At the r2SCAN meta-GGA level, an O atom (bonded to 2 In and 2 Zn; to 1 In and 2 Zn without the defect; 2.88 Å from the defect) at interstitial H (charge -1; as H on metal; nearest metals Zn at 1.6 Å, Zn at 2.4 Å, In at 2.7 Å, In at 3.3 Å and In at 3.4 Å) in amorphous In-Zn oxide (In:Zn = 2:1) (remark: not checked against measurements; a learned potential made the glass; usually not the lowest form at this charge; without the cell's charged background, about 0.2 eV higher per unit of positive charge; with the core hole its sign may differ) shows an initial-state O 1s core-level binding energy shift relative to the O average in the defect-free film of -0.04 eV and an initial-state ΔBE(O 1s) vs. the same atom without the defect of 0.32 eV.